Simulation summary

Task: estimate the r²SCAN result for an In atom (bonded to 6 O; 3.28 Å from the defect) at interstitial H (charge -1; as a hydroxyl; nearest metals Ga at 2.5 Å, Ga at 2.5 Å, Zn at 2.6 Å, Zn at 3.0 Å and In at 3.3 Å) in amorphous InGaZnO4 (a-InGaZnO4) (remark: not checked against measurements; a learned potential made the glass; it may ionize in a larger cell; metals trap two of the electrons, and in HSE06 such forms are almost never as stable as charge +1; includes a lasting rearrangement of the glass; without the cell's charged background, about 0.2 eV higher per unit of positive charge; with the core hole its sign may differ).
Answer: ΔEB(In 1s, initial state) with respect to the pristine-film In average 0.36 eV and initial-state In 1s core-level binding energy shift relative to the same atom in the defect-free structure 0.39 eV